We ran HSE06 on AgSc2Sn (Fm-3m) (at the lattice parameters of Y2AgSn) and found that its density of states within about 0.2 eV of the Fermi energy is 0.779 states/eV per atom and its mean magnitude of the group velocity on the Fermi surface is 3.284 10⁵ m/s.
When Ag2AuTi (I4/mmm) is calculated with AM05+SOC, the density of states within about 0.2 eV of the Fermi energy is 0.876 states/eV per atom, the largest on-site spin moment is 0.159 μB and the magnitude of the largest atomic orbital magnetic moment is 0.015 μB.
We ran AM05 on BaCuLa2 (P4mm) and found that its density of states within about 0.2 eV of the Fermi energy is 1.231 states/eV per atom and its mean magnitude of the group velocity on the Fermi surface is 2.946 10⁵ m/s.
When Cu2Hf3Zn (P4/mmm) is calculated with HSE06, the density of states within about 0.2 eV of the Fermi energy is 0.425 states/eV per atom, the spin polarization near the Fermi level is -21.76 % and the largest on-site spin moment is 0.497 μB.
When V2In (I4/mmm) (+3% uniaxial strain along [001]) is calculated with HSE06, the density of states within about 0.2 eV of the Fermi energy is 0.429 states/eV per atom, the mean magnitude of the group velocity on the Fermi surface is 5.595 10⁵ m/s, the strain energy per atom is 7.535 meV atom⁻¹ and the uniaxial normal stress (compression negative) is 4.862 GPa.
We ran OFR2 on PtRh3 (Cmmm) and found that its density of states within about 0.2 eV of the Fermi energy is 1.475 states/eV per atom and its mean magnitude of the group velocity on the Fermi surface is 4.118 10⁵ m/s.
When BaPdSiGe2 (I4mm) is calculated with r2SCAN, the density of states within about 0.2 eV of the Fermi energy is 0.378 states/eV per atom, the polarization-averaged intraband plasma energy is 5.212 eV, the Drude plasma frequency for light polarized in the basal plane is 5.660 eV, the bare c-axis plasma frequency ωp,c is 4.173 eV, the orientation-averaged ρλ product is 15.01 10⁻¹⁶ Ω m² and the ρλ perpendicular to the c-axis is 13.39 10⁻¹⁶ Ω m².
We ran HSE06 on Pd3Zn (Pm-3m) and found that its density of states within about 0.2 eV of the Fermi energy is 0.753 states/eV per atom and its mean magnitude of the group velocity on the Fermi surface is 4.457 10⁵ m/s.
We ran r2SCAN on AuSr (R-3m) and found that its density of states within about 0.2 eV of the Fermi energy is 0.493 states/eV per atom and its mean magnitude of the group velocity on the Fermi surface is 6.150 10⁵ m/s.
We ran TM on AgAlScZn (F-43m) and found that its density of states within about 0.2 eV of the Fermi energy is 0.298 states/eV per atom and its mean magnitude of the group velocity on the Fermi surface is 8.032 10⁵ m/s.
We ran LDA on CuGaRu (P4/nmm) and found that its density of states within about 0.2 eV of the Fermi energy is 0.611 states/eV per atom.
When NbNiPt (C2/c) ((001) biaxial strain, ε∥ = +4.5%, ε⊥ = 0) is calculated with v2-sregTM, the density of states within about 0.2 eV of the Fermi energy is 0.768 states/eV per atom.
When GaSiTi (Cmcm) (under an applied pressure of 12 GPa) is calculated with HSE06, the density of states within about 0.2 eV of the Fermi energy is 0.310 states/eV per atom.
When B2 RuV (Pm-3m) is calculated with PBEsol, the density of states within about 0.2 eV of the Fermi energy is 1.603 states/eV per atom and the mean magnitude of the group velocity on the Fermi surface is 3.099 10⁵ m/s.
When Au5La (P6/mmm) is calculated with r2SCAN, the density of states within about 0.2 eV of the Fermi energy is 0.511 states/eV per atom, the polarization-averaged intraband plasma energy is 5.077 eV, the Drude plasma frequency for light polarized in the basal plane is 3.730 eV, the bare c-axis plasma frequency ωp,c is 7.036 eV, the orientation-averaged ρλ product is 15.61 10⁻¹⁶ Ω m² and the ρλ perpendicular to the c-axis is 25.70 10⁻¹⁶ Ω m².
We ran r2SCAN on Co2MnZn4 (R-3m) (at the lattice parameters of MnCo2Al4) and found that its density of states within about 0.2 eV of the Fermi energy is 0.446 states/eV per atom, its spin polarization near the Fermi level is -24.85 % and its largest on-site spin moment is 3.595 μB.